Calculated properties

the reaction TaCl5* → TaCl4* + Cl* on Al-terminated Al3Ta(110) precovered with 4.3 I per nm², 1.4 nm² cell by rev-vdW-DF2 -> tantalum-chlorine distance in the activated complex (bond being broken) 3.96 Å, imaginary frequency of the transition state (magnitude, rigid slab) 13 1/cm, net adsorbate charge at the transition state from Bader analysis -0.53 e, ZPE correction to E_a,fwd -0.01 eV